| Compound | Symmetry | Theory | Result |
|---|---|---|---|
| TaW2 | C2/m | r²SCAN | Vzz(Ta) 5.23 ×10²¹ V/m²; quadrupole asymmetry parameter for tantalum 0.08; magnitude of CQ(Ta) 401 MHz; maximum tantalum nuclear quadrupole resonance (NQR) frequency 85.8 MHz |
| Rb6AgI5 | C2/m | r2SCAN+rVV10 | Vzz(Ag) -0.022 ×10²¹ V/m²; quadrupole asymmetry parameter for silver 0.69 |
| Y8CuIn3 | P63mc | r²SCAN | Vzz(Cu) 2.66 ×10²¹ V/m²; quadrupole asymmetry parameter for copper 0.05; magnitude of CQ(Cu) 14.2 MHz; maximum copper nuclear quadrupole resonance (NQR) frequency 7.09 MHz; Vzz(In) -4.38 ×10²¹ V/m²; quadrupole asymmetry parameter for indium 0.80 |
| SrFeRhSi2 | I-4m2 | r²SCAN | Vzz(Sr) -4.54 ×10²¹ V/m²; quadrupole asymmetry parameter for strontium 0.11; magnitude of CQ(Sr) 33.5 MHz; maximum strontium nuclear quadrupole resonance (NQR) frequency 5.58 MHz; Vzz(Fe) 1.75 ×10²¹ V/m²; quadrupole asymmetry parameter for iron 0.12 |
| CsPb2MnBr8 | P-1 | r2SCAN+U+rVV10 | Vzz(Cs) -2.90 ×10²¹ V/m²; quadrupole asymmetry parameter for cesium 0.68; magnitude of CQ(Cs) 0.241 MHz; maximum cesium nuclear quadrupole resonance (NQR) frequency 0.049 MHz; Vzz(Pb) 11.9 ×10²¹ V/m²; quadrupole asymmetry parameter for lead 0.87 |
| ErCu3Fe4O12 | Im-3 | r2SCAN+U | Vzz(Er) 0.00 ×10²¹ V/m²; Vzz(Cu) -12.8 ×10²¹ V/m²; quadrupole asymmetry parameter for copper 0.33; magnitude of CQ(Cu) 67.8 MHz; maximum copper nuclear quadrupole resonance (NQR) frequency 34.5 MHz; Vzz(Fe) -1.13 ×10²¹ V/m² |
| Ca3Au4In2 | C2/m | r²SCAN | Vzz(In) 13.2 ×10²¹ V/m²; quadrupole asymmetry parameter for indium 0.48; magnitude of CQ(In) 246 MHz; maximum indium nuclear quadrupole resonance (NQR) frequency 40.3 MHz |
| Ag2CuNpO6 | C2/m | r2SCAN+U | Vzz(Ag) -7.35 ×10²¹ V/m²; quadrupole asymmetry parameter for silver 0.70; Vzz(Cu) -8.83 ×10²¹ V/m²; quadrupole asymmetry parameter for copper 0.06; magnitude of CQ(Cu) 47.0 MHz; maximum copper nuclear quadrupole resonance (NQR) frequency 23.5 MHz |
| Na2TlCl5 | Cmcm | r2SCAN+rVV10 | Vzz(Na) 0.60 ×10²¹ V/m²; quadrupole asymmetry parameter for sodium 0.40; magnitude of CQ(Na) 1.50 MHz; maximum sodium nuclear quadrupole resonance (NQR) frequency 0.772 MHz; Vzz(Tl) 28.4 ×10²¹ V/m²; quadrupole asymmetry parameter for thallium 0.13 |
| Nb3Se4 | P63/m | r²SCAN | Vzz(Nb) -3.98 ×10²¹ V/m²; quadrupole asymmetry parameter for niobium 0.37; magnitude of CQ(Nb) 30.8 MHz; maximum niobium nuclear quadrupole resonance (NQR) frequency 5.08 MHz |
| Li3NiOF3 | P4/mmm | r2SCAN+U | Vzz(Ni) 10.3 ×10²¹ V/m²; quadrupole asymmetry parameter for nickel 0.01; magnitude of CQ(Ni) 40.3 MHz; maximum nickel nuclear quadrupole resonance (NQR) frequency 20.2 MHz; Vzz(O) -6.56 ×10²¹ V/m²; quadrupole asymmetry parameter for oxygen 0.05 |
| Sr3Pd2Sn7 | Cmmm | r²SCAN | Vzz(Pd) -2.16 ×10²¹ V/m²; quadrupole asymmetry parameter for palladium 0.01; magnitude of CQ(Pd) 34.5 MHz; maximum palladium nuclear quadrupole resonance (NQR) frequency 10.3 MHz |
| Ca2Ni4SnAs3 | P-4m2 | r²SCAN | Vzz(Ca) 0.87 ×10²¹ V/m²; quadrupole asymmetry parameter for calcium 0.95; magnitude of CQ(Ca) 0.859 MHz; maximum calcium nuclear quadrupole resonance (NQR) frequency 0.166 MHz; Vzz(Sn) -21.2 ×10²¹ V/m²; quadrupole asymmetry parameter for tin 0.00 |
| BaAuIn2 | Cmcm | r²SCAN | Vzz(Ba) 10.2 ×10²¹ V/m²; quadrupole asymmetry parameter for barium 0.69; magnitude of CQ(Ba) 58.2 MHz; maximum barium nuclear quadrupole resonance (NQR) frequency 31.3 MHz; Vzz(In) 6.63 ×10²¹ V/m²; quadrupole asymmetry parameter for indium 0.57 |
| PdSnAs2 | C2/m | r²SCAN | Vzz(Sn) 20.2 ×10²¹ V/m²; quadrupole asymmetry parameter for tin 0.40; Vzz(As) -11.6 ×10²¹ V/m²; quadrupole asymmetry parameter for arsenic 0.26; magnitude of CQ(As) 87.3 MHz; maximum arsenic nuclear quadrupole resonance (NQR) frequency 44.1 MHz |
| TlCrS2 | R3m | r²SCAN | Vzz(Tl) -11.5 ×10²¹ V/m²; quadrupole asymmetry parameter for thallium 0.00; Vzz(Cr) 1.16 ×10²¹ V/m²; quadrupole asymmetry parameter for chromium 0.00; magnitude of CQ(Cr) 4.21 MHz; maximum chromium nuclear quadrupole resonance (NQR) frequency 2.11 MHz |
| Pd3GaO6 | Cmmm | r²SCAN | Vzz(Ga) 12.0 ×10²¹ V/m²; quadrupole asymmetry parameter for gallium 0.28; magnitude of CQ(Ga) 49.8 MHz; maximum gallium nuclear quadrupole resonance (NQR) frequency 25.2 MHz |
| Ba2PdSn2 | C2/m | r²SCAN | Vzz(Pd) -10.1 ×10²¹ V/m²; quadrupole asymmetry parameter for palladium 0.94; magnitude of CQ(Pd) 161 MHz; maximum palladium nuclear quadrupole resonance (NQR) frequency 43.1 MHz |
| CuRhSe2 | R-3m | r²SCAN | Vzz(Se) 0.44 ×10²¹ V/m²; quadrupole asymmetry parameter for selenium 0.00 |
| beta-TiBr3 | P63/mcm | r2SCAN+U+rVV10 | Vzz(Ti) -9.14 ×10²¹ V/m²; quadrupole asymmetry parameter for titanium 0.00; magnitude of CQ(Ti) 54.6 MHz; maximum titanium nuclear quadrupole resonance (NQR) frequency 11.7 MHz; Vzz(Br) -16.0 ×10²¹ V/m²; quadrupole asymmetry parameter for bromine 0.44 |
| YbCuW2O8 | P2/c | r²SCAN | Vzz(Cu) 4.96 ×10²¹ V/m²; quadrupole asymmetry parameter for copper 0.19; magnitude of CQ(Cu) 26.4 MHz; maximum copper nuclear quadrupole resonance (NQR) frequency 13.3 MHz; Vzz(W) 22.8 ×10²¹ V/m²; quadrupole asymmetry parameter for tungsten 0.70 |
| SnGeSi2 | I-42d | r²SCAN | Vzz(Si) -0.12 ×10²¹ V/m²; quadrupole asymmetry parameter for silicon 0.82 |
| La2RuAgIn | P21/m | r²SCAN | Vzz(In) -17.5 ×10²¹ V/m²; quadrupole asymmetry parameter for indium 0.08; magnitude of CQ(In) 328 MHz; maximum indium nuclear quadrupole resonance (NQR) frequency 54.6 MHz |
| Ba3Ag2Al7 | R-3m | r²SCAN | Vzz(Ag) -5.85 ×10²¹ V/m²; quadrupole asymmetry parameter for silver 0.00 |